Simulation summary

According to HSE06 on r2SCAN geometries, a Ga atom (neighbours O at 1.80, 1.86 and 1.88 Å; H at 1.65 Å; nearest metal Zn at 2.99 Å; 1.65 Å from the defect) at an O vacancy holding one H (charge +1; as H on metal; the missing O was bonded to 2 Ga and 1 Zn; nearest metals Ga at 1.7 Å, Ga at 1.8 Å, Zn at 3.4 Å, Ga at 3.9 Å and In at 3.9 Å) in low-density amorphous InGaZnO<sub>4</sub> (5.24 g/cm³) (remark: such values missed their lab check; a learned potential made the glass) has a C_Q(⁷¹Ga) of 14.6 MHz and an asymmetry parameter η of the electric field gradient tensor of 0.74.